| Crystal | Symmetry | Method | Remark | Net magnetic moment [μB/atom] |
|---|---|---|---|---|
| monoclinic SbPSe4 | C2/m | r²SCAN+rVV10 | - | 0.00 |
| hexagonal Zr6CoIn2 | P-62m | DFT (r2SCAN) | the magnetic order is undecided | 0.18 |